{"formula": "non-crystalline InGaZnO₄ formed by cooling at 3 kelvin per picosecond", "case": "In atom (neighbours O at 2.06, 2.08, 2.12, 2.16 and 2.24 Å; nearest metal Ga at 3.13 Å; 4.81 Å from the defect) at an O vacancy holding one H (charge 0; as H on metal; the missing O was bonded to 1 In, 1 Ga and 2 Zn; nearest metals Ga at 2.0 Å, In at 2.1 Å, Zn at 2.1 Å, Ga at 2.9 Å and Zn at 3.3 Å)", "xc": "LAK on r2SCAN geometries", "remark": "not checked against measurements; a learned potential made the glass; the isotropic part lacks core polarization; this form is never the stable one in HSE06", "isotropic ¹¹⁵In hyperfine coupling [MHz]": 26.5, "principal ¹¹⁵In hyperfine value (smallest in size) [MHz]": 24.7, "principal ¹¹⁵In hyperfine value (middle in size) [MHz]": 25.0, "principal ¹¹⁵In hyperfine value (largest in size) [MHz]": 29.8}